Simulation summary

1. Si-I, Co_i–C_Si complex, in its lowest form at each charge: HSE06 hybrid DFT (remark: the pair may not be bound) E(1+/0) - E_VBM 0.53 eV, linear pressure coefficient of ε(+1/0) − E_VBM -28 meV/GPa, pressure coefficient of the (+1/0) transition level relative to the conduction band, as depth below the CBM 11 meV/GPa
2. hydroxylated (-111) surface of monoclinic HfO2 with 2.3 terminal OH/nm² and 2.3 bridging OH/nm², band of the Hf-F stretch of F bonded to Hf and Mo (3 modes per cell) at the reacting site after the step O-H* + MoF6 → O-MoF5* + HF, 1.3 nm² cell: r²SCAN+rVV10 (remark: such values missed their lab check in r2SCAN+rVV10; other bonds also changed, which the equation doesn't show; the product may have lower forms; less sure, as it couples to atoms that were held) lowest harmonic frequency in the band 467 cm⁻¹, maximum harmonic wavenumber among the band's modes 508 cm⁻¹, harmonic IR band position for out-of-plane polarization 488 cm⁻¹, harmonic vibrational frequency (E ∥ surface) 475 cm⁻¹
3. (101) face of α-cristobalite (SiO2) bearing 4.9 single silanols (≡Si–OH) per square nanometre, reaction OH* + tBuOH → OtBu* + H2O (surface group's replacement), 1.63 nm² cell: r²SCAN+rVV10 highest occupied level of the slab relative to the vacuum level before the reaction -8.31 eV, vacuum-aligned lowest empty level of the slab before the surface reaction -1.59 eV, Δμ⊥ per cell (TS minus unreacted surface, positive toward vacuum) 0.49 e Å
4. 6-atom niobium cluster on the (100) surface of copper, unreacted with the surface: DFT (PBEsol) (remark: the same calculation in r2SCAN+rVV10 missed its lab check) heaped or upright minus flat-lying energy difference 1.18 eV
5. amorphous In2O3, O atom (bonded to 4 In; 3.82 Å from the defect) at interstitial H (charge +1; as a hydroxyl; nearest metals In at 2.4 Å, In at 2.6 Å, In at 2.7 Å, In at 2.9 Å and In at 3.0 Å): HSE06 on r²SCAN geometries (remark: such values missed their lab check; a learned potential made the glass) C_Q(¹⁷O) 1.79 MHz
6. reaction HN(CH3)2* → N(CH3)2* + H* on Al-terminated γ-TiAl(110) precovered with 8.8 C per nm², 1.37 nm² cell: rev-vdW-DF2 (remark: the layer has a lower arrangement that the search missed; the surface itself rearranges; counts from the reactant's rearranged layer; may include a further rebuilding of the surface; the layer is metastable) dTS(N-H), breaking bond 1.51 Å, ν‡ (magnitude of the imaginary frequency, fixed slab) 893 cm⁻¹, zero-point energy correction to the forward activation energy -0.21 eV
7. monoclinic ZrO2, Ta_Zr–C_O complex, charge 0, spin 1/2, on the O site with 4 Zr at a mean 2.21 Å, about C1 symmetry, nucleus: Zr with 6 O at 2.04 to 2.31 Å and 1 C at 2.25 Å, 2.25 Å from the atom with the most spin: r²SCAN on HSE06 geometries (remark: hardly checked against measurements for such a metal; this charge is never the stable one; the isotropic part lacks core polarization; in a test radical the isotropic part was over 25% off the all-electron value) anisotropic component (A∥ − A_iso)/2 of the ⁹¹Zr hyperfine tensor -6.13 MHz
8. amorphous In-Ga-Zn-O (In:Ga:Zn = 2:3:1), O atom (bonded to 2 In and 1 Ga at 1.88 to 2.14 Å), defect-free, quenched sample 4: LAK on r²SCAN geometries (remark: such values missed their lab check; a learned potential made the glass) C_Q(¹⁷O) 5.88 MHz
9. amorphous In-Zn oxide (In:Zn = 1:5), H atom (of a hydroxyl; nearest O at 0.994 and 1.62 Å; its O has Zn at 1.92 Å (which has 4 O), Zn at 1.93 Å (3 O)) at interstitial H (charge -1; as a hydroxyl; nearest metals Zn at 2.5 Å, Zn at 2.5 Å, Zn at 2.5 Å, Zn at 2.6 Å and Zn at 3.1 Å): LAK on r²SCAN geometries (remark: such values missed their lab check, which had only other elements; a learned potential made the glass; it may ionize in a larger cell; metals trap two of the electrons, and in HSE06 such forms are almost never as stable as charge +1) ²H C_Q 0.200 MHz, asymmetry ηQ of the quadrupole coupling tensor 0.10
10. reaction SiH3CH3* → CH3* + SiH3* on Ni/Si-terminated NiSi(111) precovered with 1.9 (Cp) per nm², 1.54 nm² cell: RPBE//rev-vdW-DF2 (remark: an adsorbed state may be short-lived; only an estimate, as no saddle converged) transition-state energy relative to the adsorbed reactant 1.31 eV
11. glassy Ga2O3, O atom (neighbours Ga at 1.82 Å (which has 4 O), Ga at 1.97 Å (6 O), Ga at 1.98 Å (5 O)), defect-free, quenched sample 5, 1 eV broadening, energy scale calibrated to ZnO's measured peak: r²SCAN with half a core hole (remark: not checked against measurements; a learned potential made the glass) maximum cross-section σ_max of the 1st of 3 O K-edge absorption peaks 1.08 Mb, O K-edge XAS peak cross-section (peak 2 of 3) 0.91 Mb, absolute height of the 3rd of 3 oxygen K-edge absorption peaks 1.03 Mb
12. amorphous In-Ga-Zn-O (In:Ga:Zn = 4:1:1), O atom (neighbours In at 2.15 Å (which has 4 O), In at 2.22 Å (5 O), In at 2.27 Å (6 O), In at 2.31 Å (6 O); 2.85 Å from the defect) at an O vacancy with one H 2.9 Å away (charge 0; as H on metal; the missing O was bonded to 3 In and 1 Zn; the metals nearest to the vacant site are In at 2.1 Å, In at 2.2 Å, Zn at 2.3 Å, In at 2.3 Å and In at 3.6 Å): LAK on r²SCAN geometries (remark: not checked against measurements; a learned potential made the glass; it may ionize in a larger cell; this form is never the stable one in HSE06) ¹⁷O Fermi contact term -47.6 MHz, ¹⁷O hyperfine principal value (smallest in magnitude) -38.3 MHz, ¹⁷O hyperfine tensor eigenvalue of second-largest magnitude -38.6 MHz, ¹⁷O hyperfine coupling Azz (largest-magnitude principal value) -65.7 MHz
13. CuAu-ordered GaAlAs2, Ba_Al, an ordered alloy: r2SCAN meta-GGA (remark: this charge state isn't settled) shortest Ba–As separation, defect charge +1 2.87 Å, Ba displacement from the ideal lattice site, charge state +1 1.07 Å
14. near-interface Ga vacancy, SiO2 on the polar faces of GaN, 3.3 Å into the GaN from interface 1, the Ga face, (0001), of GaN against SiO2, at a site bonded to 4 N: HSE06 hybrid DFT (remark: one site in one model; this method missed its lab check) isotropic HFCC (14N) of the atom with the largest spin population, charge state -1 18.3 MHz
15. zinc-blende CdTe in F-43m, Ag on Cd's site next to Cl on Te's site, charge 0, atom: Ag with 3 Te at 2.71 Å, part of the defect: r²SCAN ΔSCF (remark: such values missed their lab check, which had only other elements) Ag 3d core-level binding energy shift relative to substitutional Ag on the Cd site in charge state -1 0.55 eV, initial-state contribution to the Ag 3d core-level shift relative to substitutional Ag on the Cd site in charge state -1 0.39 eV, final-state relaxation contribution to the Ag 3d BE shift (reference: Ag on the Cd sublattice at charge -1) 0.16 eV
16. amorphous In-Ga-Zn-O (In:Ga:Zn = 1:1:2), O atom (bonded to 1 Ga and 2 Zn; 3.77 Å from the defect) at an O vacancy holding one H (charge -1; as H on metal; the missing O was bonded to 1 In, 1 Ga and 2 Zn; nearest metals In at 1.7 Å, Zn at 2.1 Å, Zn at 2.2 Å, Ga at 2.6 Å and Ga at 3.5 Å): HSE06 on r²SCAN geometries (remark: such values missed their lab check; a learned potential made the glass; metals trap two of the electrons, and in HSE06 such forms are almost never as stable as charge +1) C_Q(¹⁷O) 3.85 MHz
17. Pd at the bcc Mo Σ11 (332)[1-10] symmetric tilt boundary, substituting for Mo 3.8 Å from the boundary plane, one solute atom per 0.93 nm²: r2SCAN meta-GGA (remark: this method missed its lab check) energy change on moving the solute from a substitutional site in bulk Mo to the segregation site -0.38 eV
18. tetragonal HfSiO4 in I41/amd, La_Hf–F_O complex, charge -1, spin 1/2, about Cs symmetry, nucleus: Si with 4 O at 1.64 to 1.68 Å, 2.87 Å from the atom with the most spin: DD-PBE0 on HSE06 geometries (remark: this charge is never the stable one) atomic spin population (Voronoi partitioning) 0.123 electrons
19. amorphous indium-gallium oxide (1:5 In:Ga), Ga atom (bonded to 5 O; 3.05 Å from the defect) at an O vacancy holding one H (charge -1; as H on metal; the missing O was bonded to 3 Ga; nearest metals Ga at 1.6 Å, Ga at 1.8 Å, Ga at 2.5 Å, Ga at 3.4 Å and Ga at 3.6 Å): LAK on r²SCAN geometries (remark: such values missed their lab check; a learned potential made the glass; metals trap two of the electrons, and in HSE06 such forms are almost never as stable as charge +1; the sign means little, as η is near 1) ⁷¹Ga NMR quadrupolar coupling parameter C_Q 12.3 MHz
20. a parallel bilayer of CdI2-type ZnBr2 sliding from AbC AbC to AbC BcA stacking, sites lettered from the bottom, anions in capitals: optB86b-vdW (remark: not checked against measurements) fixed lattice constant (a = a_monolayer) 3.734 Å
21. gas-phase dissociative ionization e⁻ + CrO2Et2 → CrO2Et + C2H5⁺ + 2 e⁻: r²SCAN-D4//ωB97X-D3(BJ) (remark: not checked against measurements; the double hybrid and the other functionals disagree) thermochemical threshold Eth(0 K) 10.25 eV
22. amorphous gallium-zinc oxide (1:5 Ga:Zn), O atom (of those within 4 Å) whose 1s level changes most at an O vacancy holding one H (charge +1): r2SCAN meta-GGA (remark: such values missed their lab check; a learned potential made the glass; some sites include a lasting rearrangement of the glass) mean abs(C_Q) of ¹⁷O over 4 sites coordinated by 3 Zn 4.45 MHz, mean abs(C_Q) of ¹⁷O over 3 sites coordinated by 4 Zn 2.68 MHz
23. H interstitial near the interface of SiO2 and Si0.75Ge0.25(110) strained to Si, 9.5 Å into the Si0.75Ge0.25 from interface 2, bonded to 2 Si at charge +1, bonded to 1 Si at charge -1: HSE06 hybrid DFT (remark: one site in one model; this method missed its lab check) isotropic HFCC (29Si) of the atom with the largest spin population, charge state 0 -127.2 MHz
24. reactant complex for gas-phase abstraction from AlH(CH3)2 by atomic fluorine to give Al(CH3)2 and HF, doublet: ωB97M-V//ωB97X-D3(BJ) (remark: not checked against measurements) relative enthalpy ΔH at 298 K (isolated reactants taken as zero) -344.0 kJ mol⁻¹